DFT results

With r2SCAN, we obtain for Hg2SeS (space group P-4m2) (superlattice with 1/1 periodicity) a bulk modulus B0 of 54 GPa. Calculations on V3Mo3RhGa (space group R3) (superlattice with 1/1 periodicity) with PET-OMat-S (machine-learned potential) yield a bulk modulus B0 of 208 GPa. Calculations on CsZnP (space group P63/mmc) with r2SCAN yield a bulk modulus B0 of 39 GPa. With PET-OMAD-S (machine-learned potential), we obtain for NbMoB4 (space group P6/mmm) (superlattice with 1/1 periodicity) a bulk modulus B0 of 267 GPa. Calculations on TaMoCu3Ni3 (space group P-6m2) (superlattice with 1/1 periodicity) with MACE-MPA-0 (machine-learned potential) yield a bulk modulus B0 of 176 GPa. With PET-MAD-S 1.6+D3(BJ) (machine-learned potential), we obtain for Mg2Sn2SbPAs2 (space group P1) (superlattice with 1/1 periodicity) a bulk modulus B0 of 50 GPa. Calculations on Cs3RbSn4Bi2Sb2 (space group Cm) (superlattice with 1/1 periodicity) with MACE-MPA-0 (machine-learned potential) yield a bulk modulus B0 of 17 GPa. With PET-OMat-S (machine-learned potential), we obtain for Fe2PtPdSiGe (space group P4mm) (superlattice with 1/1 periodicity) a bulk modulus B0 of 167 GPa. With PBEsol, we obtain for CsGdSe2 (space group R-3m) a bulk modulus B0 of 37 GPa. Calculations on BaSrGaNbO6 (space group R-3m) (superlattice with 2/2 periodicity) with SevenNet-0 (machine-learned potential) yield a bulk modulus B0 of 148 GPa. With r2SCAN, we obtain for CsRbMgCdSb2 (space group Pmm2) (1 + 1 superlattice) a bulk modulus B0 of 20 GPa. Calculations on Li2Cd2Ag (space group P4/n) (superlattice with 2/2 periodicity) with PET-MAD-S 1.6 (machine-learned potential) yield a bulk modulus B0 of 42 GPa. Calculations on Mg5Cd5Y2 (space group Pmmm) (superlattice with 1/1 periodicity) with PET-OMat-S (machine-learned potential) yield a bulk modulus B0 of 42 GPa. Calculations on TaNbB3 (space group Amm2) (superlattice with 1/1 periodicity) with PET-OMat-S (machine-learned potential) yield a bulk modulus B0 of 276 GPa. Calculations on NbFe2Pt (space group P4/mmm) with PET-OMat-S (machine-learned potential) yield a bulk modulus B0 of 99 GPa. Calculations on SrLaRh (space group Cmcm) with SevenNet-l3i5 (machine-learned potential) yield a bulk modulus B0 of 31 GPa.